DFT results

DFT (PBEsol) predicts that SnS₂ in Fd3̄m (sheared by +5.4% between the [001] and [110] axes) has an E(ε) − E(0) of 7.320 meV/atom and a shear component of the stress tensor of 1.876 GPa.

GW (G₀W₀@r2SCAN) predicts that tetragonal scheelite BiVO₄ has a calculated energy gap of 3.45 eV.

HSE06 hybrid DFT gives CdZn₄Se₄Te in R3m (-1.6% (112̄0) biaxial strain) a V/N of 24.9 Å3/atom.

DFT (PBEsol) gives Sr2TiRuO6 in Fm-3m a bulk modulus B0 of 190 GPa.

r2SCAN meta-GGA gives LiBeZrAu in F-43m a formation energy from the elements of -0.31 eV atom⁻¹.

r2SCAN meta-GGA predicts that ordered Mg₀.₅Hg₀.₅O in Pmmn has a formation energy from the elements of -1.56 eV atom⁻¹.

HSE06+D3(BJ) predicts that AlSeH in P1 has a calculated energy gap of 2.55 eV.

HSE06+D3(BJ) gives YInS3 in Cmc21 (on the lattice of ScInS3) (remark: without LO-TO splitting) an ω_max(Γ) of 411 cm⁻¹.

HSE06 hybrid DFT gives CaMgAgAuZn in C222₁ a density of states N(E) averaged over approximately EF ± 0.4 eV of 0.385 states/eV per atom, a highest Γ-point phonon frequency of the simulation cell of 239.7 cm⁻¹ and an enthalpy of mixing ΔH_mix from the I4̄m2 end members CaMgAu₂Zn and CaMgAg₂Zn of -2.339 meV/atom.

DFT-LDA gives Au2Al2Se3Te in C2 a V/N of 24.2 Å3/atom.

r2SCAN meta-GGA gives KInC₂O₆ in R3̄ (-0.8% (0001) biaxial strain) an E(ε) − E(0) of 0.598 meV/atom and a half-trace of the in-plane stress tensor (compression negative) of -0.918 GPa.

HISS predicts that CsBaBr₃ in Pnma (remark: without LO-TO splitting) has an ω_max(Γ) of 147 cm⁻¹.

r2SCAN meta-GGA predicts that In3AlP3As in Amm2 (-2.4% biaxial strain in the (010) plane) has a cell parameter a of 4.041 Å, a b-axis length of 8.401 Å, a lattice parameter c of 11.41 Å, a theoretical density of 4.623 g/cm3, an average nearest-neighbour interatomic distance of 2.452 Å and a minimum distance from Al to its nearest neighbors of 2.382 Å.

r2SCAN meta-GGA predicts that orthorhombic CuGeO₃ in Pmma (under uniaxial strain of -1.5% in the [010] direction, other dimensions fixed) (remark: not the ground state) has a total magnetic moment per atom of 0.20 Bohr magnetons per atom.

Stillinger-Weber (force field) predicts that ordered Cd₀.₂₅Zn₀.₇₅Te in P4̄m2 has a V/N of 29.7 Å3/atom.

DFT (PBEsol) gives NaLi3O2 in P-4m2 (remark: without LO-TO splitting) an ω_max(Γ) of 610 cm⁻¹.

r2SCAN meta-GGA predicts that δ′-NbN in P63/mmc (+1.5% uniaxial strain along [1-100]) has a density of states N(E) averaged over approximately EF ± 0.2 eV of 0.185 states/eV per atom, a Fermi velocity averaged over the Fermi surface of 4.563 10⁵ m/s, an E(ε) − E(0) of 3.867 meV/atom and an applied uniaxial stress (σ > 0 for tension) of 7.641 GPa.

DFT (PBEsol) gives Ba₄MgTe₅ in R3̄m a hole eff. mass (directional harmonic avg.) of 0.402 mₑ, a Hill shear modulus of 15.96 GPa, an E_Hill of 41.48 GPa, an elastic constant C11 of 50.53 GPa and an elastic constant C12 of 25.03 GPa.

DFT (PBEsol) predicts that BSi₂P in I4̄2d (at p = 2 GPa) (remark: without LO-TO splitting) has an ω_max(Γ) of 778 cm⁻¹.

MACE-MPA-0 (machine-learned potential) gives CaY2Pt2Au in I4mm a formation energy from the elements of -1.03 eV atom⁻¹.

DFT (PBEsol) predicts that CuNi₄Al₅ in P4/mmm has a ρ(300 K) of 6.8 micro-ohm cm.

DFT (PBEsol) gives kullerudite (NiSe₂) (remark: without LO-TO splitting) an ω_max(Γ) of 223 cm⁻¹.

EAM (force field) predicts that Ti₃Co₆NiPt₂ in C2/m (remark: doubtful: it relaxed to a cell whose proportions differ from the given one's by over 8%) has a Hill shear modulus of 55.98 GPa, an E_Hill of 151.7 GPa, a highest Γ-point phonon frequency of the simulation cell of 321.2 cm⁻¹, an enthalpy of mixing ΔH_mix from the P4/mmm end members TiCo₂Pt and TiCo₂Ni of -0.575 meV/atom, a VRH Poisson's ratio of 0.354 and a longitudinal acoustic velocity (polycrystalline average) of 4.983 km s⁻¹.

PET-OMAD-S (machine-learned potential) gives GaBP₂ in Pmc2₁ (remark: without LO-TO splitting) an ω_max(Γ) of 702 cm⁻¹.